DFT results

Q: What does r²SCAN+rVV10 give for wurtzite Al0.67Sc0.33N with Ca on 4.17% of the cation sites and Si on 4.17% of the cation sites (stress-free, one quasi-random Al28Sc16Si2Ca2N48 cell)?
A: The effective coordination number of Al is 3.9, the mean bond length of Al is 1.910 Å, the effective coordination number of Sc is 4.0, the mean bond length of Sc is 2.074 Å, the effective coordination number of Si is 3.9 and the mean bond length of Si is 1.785 Å.

Task: estimate the r²SCAN+rVV10 result for wurtzite Al0.75Sc0.25N with Ga on 16.7% of the cation sites ((0001) film at -1% biaxial strain, one quasi-random Al28Sc12Ga8N48 cell).
Answer: effective coordination number of Al 4.0, mean bond length of Al 1.893 Å, effective coordination number of Ga 4.0, mean bond length of Ga 1.949 Å, effective coordination number of Sc 4.0 and mean bond length of Sc 2.064 Å